Computed values

Within DFT-r2SCAN, cubic ZrC (space group Fm-3m) (tensile loading in the [110] direction, uniaxial stress state) is found to have a Young's modulus (at small strain) of 405 GPa.
orthorhombic ZrO2 (space group Pca2_1) (polar o-phase (b < c < a setting), uniaxial tensile stress along [001], lateral stresses relaxed) was studied in DFT-r2SCAN, where its Young's modulus (at small strain) equals 328 GPa.